formula  system  theory  remark  result
low-cristobalite SiO₂ (101) facet terminated by single silanols at 4.9/nm²  surface O atom (bonded to Si, and to Mo of the adsorbate; 0.1 Å above the adsorbate-free surface's top heavy atom) beside the adsorbed product of the step O-MoOCl3* + H2S → O-MoOCl2(SH)* + HCl (earlier: MoOCl4 binds at O-H and loses Cl as HCl), coverage 0.61 per nm²  r2SCAN ΔSCF on r2SCAN+rVV10 geometries  its lab check passed, but had no case like this; the product may have lower forms  initial-state O 1s chemical shift referenced to the substrate signal 1.36 eV
HfO₂ (T phase, P42/nmc symmetry)  clamped to the polar phase's (111) plane at -3% biaxial strain, in its own lowest orientation  DFT (PBEsol)  the same calculation in r2SCAN+rVV10 missed its lab check; the tetragonal cell is distorted, and is tetragonal only on average  εr^S (static, mean) 21.0; out-of-plane static permittivity at fixed strain, fourfold axis about 55° from the film normal 11.9; smallest principal value of εr^S (static) 11.8; intermediate principal static dielectric constant (strain-clamped) 16.7; highest principal component of the static clamped-strain permittivity 34.5